[r2SCAN] PdPt2La3Mg3(10-10) surface (space group P-62m, hexagonal), 6.6 Å film: ⟨d_NN⟩ = 2.820 Å, height difference between the highest and lowest nuclei in the film = 5.348 Å, shortest interatomic contact = 2.685 Å
[HSE06] InRh2Ba(11-20) surface (space group R-3m, rhombohedral), 9.2 Å film: calculated bandgap energy = 0.00 eV
[r2SCAN] Al4Cu2Ir (space group Cmmm, orthorhombic): ΔE_f = -0.53 eV per atom
[HSE06] SnTi2ZrSe8, atomically thin sheet: EA = 5.62 eV